Computed values

When P at the Σ5 (210)[001] symmetric tilt grain boundary in fcc Cu (one solute atom per 0.86 nm²) is calculated with r²SCAN (remark: only its sign was checked against measurements), the solute-induced change in the work of separation per solute atom in the Rice-Wang model, solute staying where cleavage leaves it (negative = embrittling) is -0.63 eV and the change in the Griffith work of interfacial separation due to the solute (solute left at the site where cleavage finds it) is -0.12 J/m2.
When Si at a Σ = 11 (332)[1-10] symmetric tilt GB in body-centred cubic Mo (Γ = 1/0.93 atoms/nm²) is calculated with r²SCAN (remark: only its sign was checked against measurements), the change in ideal work of separation per segregant atom, Rice-Wang thermodynamic model, segregant at its most favourable site on either fracture surface (negative if embrittling) is -0.66 eV and the W_sep(segregated) − W_sep(clean), solute at the lowest-energy site on either fracture surface is -0.11 J/m2.
When Ru impurity at the Σ5 (310)[001] symmetric tilt grain boundary in face-centered cubic Rh (Γ = 1/0.91 atoms/nm²) is calculated with r²SCAN (remark: only its sign was checked against measurements), the change in ideal work of separation per segregant atom, Rice-Wang thermodynamic model, segregant at its most favourable site on either fracture surface (negative if embrittling) is 0.00 eV and the W_sep(segregated) − W_sep(clean), solute at the lowest-energy site on either fracture surface is 0.00 J/m2.
When hcp-Ru STGB (11-22)[1-100] with N solute (Γ = 1/0.95 atoms/nm²) is calculated with RPBE (remark: only its sign in r2SCAN was checked against measurements), the change in ideal work of separation per segregant atom, Rice-Wang thermodynamic model, segregant at its most favourable site on either fracture surface (negative if embrittling) is -2.13 eV.
When substitutional S on Si sites at the (113) twin boundary of C54-TiSi2 (0.72 nm² of boundary area per solute atom, cell axes in order of increasing length a, b, c) is calculated with PBEsol (remark: not checked against measurements; the fracture surfaces are metastable), the change in ideal work of separation per segregant atom, Rice-Wang thermodynamic model, segregant at its most favourable site on either fracture surface (negative if embrittling) is -1.36 eV.
We ran RPBE on F at the Σ11 (113)[1-10] symmetric tilt grain boundary in fcc Ir (one solute atom per 0.86 nm²) (remark: only its sign in r2SCAN was checked against measurements) and found that its solute-induced change in the work of separation per solute atom in the Rice-Wang model, solute staying where cleavage leaves it (negative = embrittling) is -3.29 eV.
When S replacing Si at the (111) twin boundary in NiSi with the MnP structure (Γ = 1/1.14 atoms/nm²) is calculated with PBEsol (remark: not checked against measurements; the cut leaves faces that lie above the crystal's plain ones), the solute-induced change in the work of separation per solute atom in the Rice-Wang model, solute staying where cleavage leaves it (negative = embrittling) is -1.11 eV.
We ran RPBE on S replacing Ni at the Σ7 (321) symmetric tilt boundary about [-111] in CsCl-type NiAl (Γ = 1/0.92 atoms/nm²) (remark: not checked against measurements) and found that its change in ideal work of separation per segregant atom, Rice-Wang thermodynamic model, segregant at its most favourable site on either fracture surface (negative if embrittling) is -2.14 eV.